Q: What does r2SCAN ΔSCF on r2SCAN+rVV10 geometries give for a Si atom (bonded to 3 C and Cl) of intact adsorbed SiMe3Cl on hydroxylated monoclinic ZrO2(-111), with 4.5 bridging OH per nm² (coverage 0.75 per nm²) (remark: not checked against measurements; at best metastable, as a reacted form is lower)?
A: The core-level Si 2p3/2 binding-energy shift (relative to Si bonded to 3 C and Cl in gaseous SiMe3Cl) is -0.48 eV, the initial-state part of the Si 2p3/2 shift (relative to Si bonded to 3 C and Cl in gaseous SiMe3Cl) is 0.54 eV and the final-state (screening) part of the Si 2p3/2 shift (relative to Si bonded to 3 C and Cl in gaseous SiMe3Cl) is -1.02 eV.

Q: What does RPBE + transition-state theory with r2SCAN vibrations give for the Cu adatom on Al/Cu-terminated D513 Cu2Al3(11-20) (bulk-terminated surface) (remark: the same calculation in r2SCAN missed its lab check on pure metals' adatoms; this ideal face wouldn't be stable in equilibrium; the path runs obliquely to this direction)?
A: The log10 of the defect's own diffusion coefficient in cm²/s at 300 °C (across [001]) is -14.1.

Task: estimate the DFT (LDA) result for the perovskite compound LaAlO3 (pseudomorphic (110) layer, equibiaxial strain +2%, crystal symmetry C2/c, pseudocubic axis convention a ≤ b) (remark: not checked against measurements).
Answer: lattice constant a 3.764 Å, lattice constant b 3.764 Å, lattice constant c 3.823 Å, volume per formula unit 54.15 Å³, mean bond angle at the anions that join octahedra 167.3 degrees and largest deviation of a cell angle from 90° 1.8 degrees

Task: estimate the DFT (LDA) result for monolayer MoSe2 on monolayer WSe2 in the antiparallel AbA CbC configuration (first letter is the lowest site, anion sites in capitals, strained into a common cell, applied E_⊥ = D/ε_0, positive toward the top layer, atoms fixed) (remark: not checked against measurements).
Answer: out-of-plane electronic polarizability per area over ε0 (slope of the potential step against the field) 11.27 Å

Q: What does CCSD(T)//PBE0-D3(BJ) give for the gas-phase reaction ReO3Me → ReO3 + Me?
A: The bond dissociation enthalpy at 298 K is 331.8 kJ/mol.

Task: estimate the DD-PBE0 on HSE06 geometries result for Hf on In's site next to a vacancy of Zn in InGaZnO4 in P2/m (Ga and Zn ordered in rows, charge 0, spin 1/2, on the In site with 6 O at a mean 2.19 Å, about C1 symmetry, nucleus: O with 1 Hf at 2.00 Å and 2 In at 2.11 Å, 3.06 Å from the atom with the most spin) (remark: this charge is never the stable one).
Answer: isotropic ¹⁷O hyperfine coupling a -6.44 MHz, axial ¹⁷O hyperfine coupling b (A∥ = a + 2b) -4.10 MHz and net spin on the atom (in its Voronoi cell) 0.022 electrons

Q: What does ωB97M-V//r2SCAN+rVV10 give for CH3 adsorbed on amorphous Al2O3 with 7.2 OH per nm² (coverage 0.90 per nm², intact) (remark: not checked against measurements; one small patch, and a learned potential made the glass; the surface is metastable, as it has a lower form)?
A: The adsorption energy (negative if bound) is -0.34 eV.

Q: What does HSE06-D3(BJ)//r2SCAN+rVV10 give for the reaction O-H* + O-GaMe2* → (O)2GaMe* + CH4 (later ligand exchange; following O-H* + GaMe3 → O-GaMe2* + CH4; the grafted Ga is bonded to one O and one OH of the surface) on hydroxylated rutile SnO2(110), with 4.7 terminal OH and 4.7 bridging OH per nm² (1.29 nm² cell) (remark: r2SCAN+rVV10 missed its lab check on barriers; other bonds change too; sensitive to the slab's thickness)?
A: The activation barrier is 1.36 eV and the reverse barrier (from the adsorbed products) is 0.64 eV.

Q: What does r2SCAN+rVV10 give for a Pca2_1 HfO2 (001) slab in vacuum (12 cation layers) (polarization along the c axis, (1×2) surface cell, 1 O²⁻ added to the positive side and 1 removed from the negative side per 52 Å²) (remark: not checked against measurements)?
A: The change from the bulk in the spacing between cation layers 7 and 8 (counted from the polarization's positive face) is 0.0 %, the change from the bulk in the spacing between cation layers 8 and 9 (counted from the polarization's positive face) is -0.1 %, the change from the bulk in the spacing between cation layers 9 and 10 (counted from the polarization's positive face) is 0.0 %, the change from the bulk in the spacing between cation layers 10 and 11 (counted from the polarization's positive face) is 0.5 % and the change from the bulk in the spacing between cation layers 11 and 12 (counted from the polarization's positive face) is 7.2 %.

Task: estimate the optB88-vdW//rev-vdW-DF2 result for Ru(CO) adsorbed on Ru(10-15) (remark: the same calculation in rev-vdW-DF2 missed its lab check).
Answer: formation energy (against Ru(s), CH4(g), H2O(g) and H2(g)) 1.00 eV

Task: estimate the rev-vdW-DF2 result for ZrCl4(ads) on clean Ta(110) (adsorbed as the whole molecule, 0.81 per square nanometre) (remark: the same calculation in r2SCAN+rVV10 missed its lab check; partly dissociated, with a bond stretched by over 18%).
Answer: adsorption energy (negative if bound) -3.30 eV

Task: estimate the DFT (LDA) result for the polar Pca2₁ phase of HfO2 with 6.25 cat.% Si ((001) layer biaxially strained by -3%, one Hf30Si2O64 quasirandom cell, no configurational averaging) (remark: not checked against measurements).
Answer: mean static permittivity (at fixed strain) 19.7, static permittivity normal to the film (at fixed strain) 21.6, mean optical permittivity 5.12, static permittivity along the long axis a (at fixed strain) 17.5, static permittivity along b (at fixed strain) 20.0 and static permittivity along the polar axis c (at fixed strain) 21.6

Task: estimate the transition-state theory on r2SCAN+rVV10 result for the reaction Ru(tmm)(CO)3 → Ru(tmm)(CO)2* + CO* (Ru(tmm)(CO)3 = tricarbonyl(trimethylenemethane)ruthenium) at a full inhibitor layer of 1,2,4-triazole (bound by triazole → C2H2N3* + ½ H2; 5.6 per nm²), less one molecule per cell, on clean (100)-oriented TiN surface (1.78 nm² surface unit cell, gas-phase pressure of 10 Pa) (remark: not checked against measurements; a higher saddle may lie on the way; an unconfirmed saddle; its electronic state is in doubt; with estimated vibrations).
Answer: log10 of the net rate per site in s⁻¹, ignoring competing reactions (150 °C) -14.4, log10 of the net rate per site in s⁻¹, ignoring competing reactions (250 °C) -12.1 and log10 of the net rate per site in s⁻¹, ignoring competing reactions (350 °C) -10.7

Task: estimate the scalar-relativistic LDA result for a neutral C atom interacting with a neutral Co atom in vacuum (lowest electronic state found, relative to the separated-atom limit) (remark: not checked against measurements).
Answer: interaction energy (0.1 Å apart) 11463.2 eV, interaction energy (0.125 Å apart) 7977.4 eV, interaction energy (0.15 Å apart) 5799.9 eV, interaction energy (0.2 Å apart) 3306.4 eV, interaction energy (0.25 Å apart) 2028.9 eV and interaction energy (0.3 Å apart) 1326.1 eV

Q: What does HSE06 on r2SCAN geometries (VASP) give for Zn replacing Ga at the coherent twin interface with (111) twin plane in GaP in F-43m, no. 216 (rotational twin, defect charge q = -1) (remark: not checked against measurements; uncertain by about 0.005 eV from the potential step across the fault)?
A: The segregation energy (on the site nearest the fault plane, negative if bound, from the side of the polar fault on which the guest's energy is lower) is -0.003 eV and the segregation energy (on the lowest site near the fault, negative if bound, from the side of the polar fault on which the guest's energy is lower) is 0.001 eV.

Q: What does r2SCAN+rVV10 give for (1,3-cyclohexadiene)(p-cymene)ruthenium adsorbed on a full inhibitor layer of acetic acid (bound by AcOH + NH2* → C2H3O2* + NH3; 4.3 per nm²) on amorphous Si3N4 with 4.3 NH2 and 4.3 NH per 100 Å² of surface (1.16 nm² periodic slab model) (remark: one patch of a glass that a learned potential made; the slab has a lower form)?
A: The shortest distance from the molecule's H to an inhibitor's H is 2.11 Å, the height of the precursor's Ru above the undisturbed layer's top heavy atom is 2.3 Å and the net Bader charge of the adsorbed molecule is 0.02 e.

Q: What does RPBE//r2SCAN+rVV10 give for the reaction SiH2* → SiH* + H* (decomposition of an adsorbed fragment; the group's H moves to a surface Si atom that is bonded to its site) bridging neighbouring atoms of two dimers in one row (Si and Si) on otherwise clean Si(001)-2×1, strained by +1.5% in its plane (2.44 nm² cell) (remark: not checked against measurements; a bare dimer is flat rather than buckled in some state; on this stretched face a flat dimer may be lower)?
A: The reaction energy (to the product, at the best site found) is -0.49 eV.

Task: estimate the optB88-vdW//r2SCAN+rVV10 result for the reaction Mo(CO)6 → Mo(CO)6* (between the inhibitors) at a full inhibitor layer of butyl(dimethylamino)dimethylsilane (bound by SiMe2(nBu)(NMe2) → SiC8H20N* + ½ H2; 2.0 per nm²) on clean tungsten (110) surface (1.48 nm² periodic slab model) (remark: not checked against measurements; the inhibitors move aside, over an unknown barrier; the top may be a constrained point on the way into the layer).
Answer: transition-state energy (relative to the separated reactants) 1.23 eV and activation barrier (from the adsorbed state) 1.96 eV

Task: estimate the DFT-PBEsol result for N at the fcc Cu Σ13 (431)[-111] symmetric tilt boundary (0.98 nm² per solute atom) (remark: only its sign in r2SCAN was checked against measurements).
Answer: Rice-Wang change in the work of separation per solute atom (negative if embrittling) (solute left where the cleavage finds it) -0.12 eV

Task: estimate the r2SCAN+rVV10//rev-vdW-DF2 result for the reaction Ti(N(CH3)2)4(g) + Si2Cl6(g) + H2(g) → TiSi2(s) + 4 CH3NCH2(g) + 6 HCl(g) (remark: this method missed its lab check, putting depositions too far uphill).
Answer: electronic reaction energy 10.17 eV, reaction free energy with each gas at 1 bar (200 °C) 4.66 eV, reaction free energy with each gas at 1 bar (300 °C) 3.66 eV and reaction free energy with each gas at 1 bar (400 °C) 2.66 eV

Q: What does r2SCAN (VASP) give for substitutional Zr on the In site at the (111) intrinsic stacking fault in InP in F-43m, no. 216 (net charge +1 e) (remark: not checked against measurements; uncertain by about 0.005 eV from the potential step across the fault)?
A: The segregation energy (on the site nearest the fault plane, negative if bound, from the side of the polar fault on which the guest's energy is lower) is -0.069 eV.

Q: What does r2SCAN+rVV10 give for one Kr atom in low-density amorphous SiO2 (solute at rest in its lowest-energy site in one amorphous cell, centred 3.42 Å from the nearest atom of the solute-free host, minimum solute–host separation r(Kr–O) = 3.44 Å) (remark: the glass is a bond-switching model)?
A: The Bader charge of Kr is 0.01 e, the largest displacement of an atom of the glass is 0.03 Å and the strain energy of the glass is 0.00 eV.

Task: estimate the DFT (r2SCAN) result for Al0.83Sc0.17N with 16.7% cation-site La doping in the layered-hexagonal (h-BN-type) phase, layers held planar (zero external stress, random alloy modelled by one Al32Sc8La8N48 SQS) (remark: not checked against measurements).
Answer: energy relative to the wurtzite phase 222.6 meV per formula unit

Task: estimate the ωB97M-V/C-PCM//B3LYP-D4 result for the aqueous reaction Si(OH)2(OSiH3)(CH2CH2CH3) + H2O → Si(OH)3(CH2CH2CH3) + SiH3(OH) (undissociated molecules at 1 mol/L in pure water, no explicit solvent) (remark: checked against only a few measurements).
Answer: Gibbs energy of reaction at 25 °C 7.3 kJ/mol